DFT results

Ca2BeZn3P4 (P-3m1), (0001) surface, sites: 1 by the study of adsorption in the RPA (on RPBE's orbitals and r2SCAN's structures) → NH₃ adsorption energy E_ads calculated within the random-phase approximation (RPA) -1.12 eV